DFT results

According to PBE+D3, the rhombohedral InGaO3 (0001) surface (space group R-3, rhombohedral) (18.6 Å slab) has a theoretical lowest direct band-gap energy E_dir of 1.916 eV. Experiment gives bulk InGaO3 (β-Ga2O3 type, C2/m) a band gap of 3.3 eV (approximate).
At the HSE06@PBE level, a two-dimensional crystal of InGaS2 (remark: doubtful) shows a CBM depth below vacuum of 4.09 eV.